First-principles data

(111)-oriented BaTiO$_{3}$/CaTiO$_{3}$ perovskite superlattice, 2 and 2 cation planes in turn, stress-free
functional: r2SCAN+rVV10
remark: not checked against measurements
energy with respect to 0.5 BaTiO$_{3}$ + 0.5 CaTiO$_{3}$ in their perovskite phases: 177.9 meV per formula unit